Computed values

r2SCAN+rVV10 run on GaAs(110), with one OH on each top Ga and one H on each top As, etch step *Ga + *OH + HF(g) → *Ga-F + H2O(g) (HF turning OH into H2O), 1.35 nm² surface cell (remark: the surface is metastable, as it has a lower form) finished: length of the new Ga-F bond in the product = 1.79 Å